trigonal PtSnVSe6 (No. 156) was studied in LDA (remark: doubtful: it includes the strain energy of another functional's geometry), where its enthalpy of formation equals -0.41 eV per atom.

tetragonal WSnO5 (No. 107) was studied in LDA (remark: doubtful: it includes the strain energy of another functional's geometry), where its enthalpy of formation equals -2.01 eV per atom.